{"compound": "low quartz (SiO₂)", "system": "(Mg(Si)–N(O)) defect complex, charge 0, spin 1/2, about C1 symmetry, nucleus: O with 1 Si at 1.56 Å and 1 Mg at 1.85 Å, 2.85 Å from the atom with the most spin", "method": "PBEsol on HSE06 geometries", "¹⁷O A_iso [MHz]": -2.52, "anisotropic ¹⁷O hyperfine coupling constant b (A∥ = a + 2b) [MHz]": -4.95, "oxygen-17 quadrupole coupling constant (QCC) [MHz]": -2.12, "spin density integrated over the atom's Voronoi cell [electrons]": 0.030}
{"compound": "gas-phase dissociative ionization e⁻ + Nb(NtBu)H2 → Nb(NtBu)H + H⁺ + 2 e⁻", "method": "B2GP-PLYP-D3(BJ)//ωB97X-D3(BJ)", "remark": "not checked against measurements", "thermodynamic threshold (T = 0 K) [eV]": 16.53}
{"compound": "O_i defect in amorphous In-Zn oxide, cation ratio In:Zn = 1:1", "system": "charge 0, as a peroxide ion, with O bonded to Zn at 2.02 Å, In at 2.24 Å, and O bonded to In at 2.19 Å, In at 2.32 Å", "method": "r²SCAN", "remark": "a learned potential made the glass", "O–O bond length [Å]": 1.470, "maximum harmonic wavenumber ν̃_max of the defect atoms, host held fixed [cm⁻¹]": 885, "mean q_Bader of that O [e]": -0.71}
{"compound": "first transition state in the aqueous cleavage of the Si-O bond of Si(OSiH3)(OH)2-OSiH3 (a cluster model of SiO2) by HF2⁻ with NH4⁺", "system": "3 further explicit waters, etchant at 1 mol/L, its parts already together, associative path; at this point: Si-F forms", "method": "ωB97M-V/SMD//B3LYP-D4", "Wiberg bond order (WBO) of the silicon–oxygen bond to the leaving group": 0.72, "net atomic charge of the silicon centre from intrinsic atomic orbitals [e]": 1.91, "charge of the departing O atom in the intrinsic atomic orbital basis [e]": -1.01, "Wiberg bond index of the forming Si–F bond": 0.18}